Calculated properties

At the HISS level, a regular Si-Si bond with added OH near the interface of Si4O5N2 on Si(001) (1.0 Å into the Si from interface 1) (remark: one site in one model; a lower structure may be missing; not checked against measurements) shows an OH removal energy to a free OH radical with EF at the silicon valence-band maximum of 4.77 eV and a ΔEb (positive if bound) vs. free •OH, EF = (E_VBM + E_CBM)/2 of Si of 4.06 eV.

According to HSE06, a Ge dangling bond (backed by three Ge) with added OH near the interface of Al2O3 on Ge(001) (0.3 Å into the Ge from interface 1, the upper (001) face of Ge against Al2O3) (remark: one site in one model; includes a wider rearrangement of the stack; the site was built around H, so may be tight; a lower structure may be missing; the passivant also bonds to other atoms; not checked against measurements) has an OH removal energy to a free OH radical with EF at the germanium valence-band maximum of 2.31 eV, a ΔEb (positive if bound) vs. free •OH, EF = (E_VBM + E_CBM)/2 of Ge of 2.64 eV and a binding energy of OH relative to the free radical (positive = bound), Fermi energy at the Ge conduction band edge of 2.98 eV.

According to r2SCAN, a Si dangling bond (backed by two Si and one O) with added OH near the interface of HfO2/SiO2 on Si(001) (0.5 Å into the Si from interface 4, the lower (001) face of Si against SiO2) (remark: one site in one model; the site was built around H, so may be tight; a lower structure may be missing; not checked against measurements) has a binding energy (positive if bound) relative to a free OH radical, charge 0 before and after of 5.26 eV, an OH removal energy to a free OH radical with EF at the silicon valence-band maximum of 5.26 eV, a ΔEb (positive if bound) vs. free •OH, EF = (E_VBM + E_CBM)/2 of Si of 5.26 eV and a binding energy of OH relative to the free radical (positive = bound), Fermi energy at the Si conduction band edge of 5.26 eV.